DFT results

Nd2TiVO6 in C2/m
functional: HSE06
remark: 4f levels left out
theoretical band gap: 1.55 eV

NbNi3P3 in Pmmn
functional: r2SCAN+rVV10
theoretical band gap: 0.00 eV

Sr2YbSi3O9 in C2/c
functional: r2SCAN
theoretical band gap: 0.00 eV

Ag2BeSiO4 in I-4
functional: HSE06
theoretical band gap: 2.65 eV

Ni4Pd3Cu in R-3m
functional: r2SCAN
theoretical band gap: 0.00 eV

ZnGa2HfS6 in P-1
functional: r2SCAN+rVV10
theoretical band gap: 1.46 eV

ScGaO2 in R3m
functional: r2SCAN
theoretical band gap: 1.47 eV

Zr9C in Pc
functional: r2SCAN
theoretical band gap: 0.00 eV

Ni2BeAlAs in P3m1
functional: r2SCAN
theoretical band gap: 0.00 eV

InWN3 in R-3m
functional: HSE06
theoretical band gap: 2.75 eV

Ir2VO7 in P4/nmm
functional: r2SCAN+rVV10
theoretical band gap: 0.00 eV

In2N in P4_2/nmc
functional: r2SCAN
theoretical band gap: 0.00 eV